| formula | case | theory | remark | result |
|---|---|---|---|---|
| unsupported (001) nanosheet comprising 6 cationic layers of m-Hf0.5Zr0.5O2 (P21/c) | ordered in alternate Hf and Zr planes, both in-plane lattice constants strained by +3%, zero adsorbate coverage | r2SCAN+rVV10 | not checked against measurements | ECoN in cation layer 1 from the surface (mean of both sides) 4.85; ECoN in cation layer 2 from the surface (mean of both sides) 6.0; ECoN in cation layer 3 from the surface (mean of both sides) 6.3 |
| gaseous Ru(chd)(CO)2 | chd: 1,3-cyclohexadiene | ωB97X-D3(BJ) | - | total dipole moment 2.56 D |
| TiN(100) (clean surface) | reaction MoCp2H2 → C10H11Mo* + H* (by C-H scission, with the H going to the surface's N; MoCp2H2 = bis(cyclopentadienyl)dihydridomolybdenum), 1.16 nm² periodic slab model | rev-vdW-DF2//r2SCAN+rVV10 | not checked against measurements | ΔE_rxn (separated reactants → adsorbed products) -0.74 eV |
| the gas-phase dissociative ionization e⁻ + NiCl2(SMe2) → NiCl2 + Me2S⁺ + 2 e⁻ | - | r2SCAN-D4//ωB97X-D3(BJ) | not checked against measurements | thermodynamic energy threshold E_thr at 0 K 9.56 eV |